Ta2Mo in I4/mmm, (110) surface, 11.3 Å film
functional: EAM (force field)
surface formation energy: 2.1 J/m2

MgHfO3 in R-3, (10-11) surface, 4.4 Å film
functional: WC
remark: doubtful: it includes the strain energy of another functional's geometry
surface formation energy: 1.0 J/m2

WRuNi2 (100) surface in I4/mmm, 7.3 Å film
functional: optPBE-vdW
remark: doubtful: it includes the strain energy of another functional's geometry
surface formation energy: 2.7 J/m2

Hf4NiGe4 (110) surface in C2/m, 3.5 Å film
functional: PET-OMat-S (machine-learned potential)
surface formation energy: 1.9 J/m2

SrMgZnGa2 (100) surface in I-4m2, 8.7 Å film
functional: HSE12s
remark: doubtful: it includes the strain energy of another functional's geometry
surface formation energy: 0.9 J/m2

Sc5ZrRu6 (001) surface in Immm, 6.7 Å film
functional: HISS
remark: doubtful: it includes the strain energy of another functional's geometry
surface formation energy: 2.3 J/m2

Ca2Cu2Sn (010) surface in C2/c, 8.4 Å film
functional: PBEsol
surface formation energy: 0.9 J/m2

Ta5W4Pt (110) surface in P4/mmm, 6.9 Å film
functional: PBEsol
surface formation energy: 3.0 J/m2

CdTe (cadmium telluride) in Pbca, (010)-oriented surface, 9.2 Å film
functional: MACE-MPA-0 (machine-learned potential)
surface formation energy: 0.1 J/m2

Ga4SiO8 in C2/m, (001) surface, 15.1 Å film
functional: HSEsol
remark: doubtful: it includes the strain energy of another functional's geometry
surface formation energy: 1.6 J/m2

Ti2Pd2Sn in R-3m, (0001) surface, 9.5 Å film
functional: PET-OMat-S (machine-learned potential)
surface formation energy: 1.7 J/m2

monoclinic tungsten diphosphide (010) surface, 4.7 Å film
functional: PET-OMat-S (machine-learned potential)
surface formation energy: 1.7 J/m2